DFT results

r²SCAN run on Pd2MgO3 (space group No. 12) finished: mass per unit volume = 7.135 g cm⁻³, average distance from each atom to its closest neighbor = 2.048 Å, a = 5.750 Å, length of lattice vector b = 8.820 Å, lattice constant c = 5.795 Å, conventional unit-cell parameter β = 115.4 °
GGA-PBEsol run on AlYBaO4 (space group No. 107) finished: lowest ω_opt(Γ) (< 0 if imaginary) = 89.51 cm^-1